First-principles data

* Hf$_2$TiAlC$_4$ [Pmmm]: HSE06 (remark: doubtful: it includes the strain energy of another functional's geometry) E$_f$ -0.52 eV per atom
* HfSnSe$_2$Te$_2$ [P$\bar{3}$m1]: HSE06+D3(BJ) lowest zone-centre optic mode frequency (negative when imaginary) 29.71 cm^-1